Compound & Case & Theory & Remark & E$_b$ (positive = bound) vs. H_i at 5.8 Å depth in Al$_{0.25}$Ga$_{0.75}$N, E$_F$ = E$_{CBM}$ of Al$_{0.25}$Ga$_{0.75}$N [eV] \\
\hline
Ga DB (N_3 back-bonds) with added H, Si$_3$N$_4$ on polar Al$_{0.25}$Ga$_{0.75}$N, near-interface & depth 0.6 Å in Al$_{0.25}$Ga$_{0.75}$N from interface 1 between metal-polar (0001) Al$_{0.25}$Ga$_{0.75}$N and Si$_3$N$_4$ & r²SCAN & one site in one model; the defect moves or rebonds away from this site; a lower structure may be missing; not checked against measurements & 1.42 \\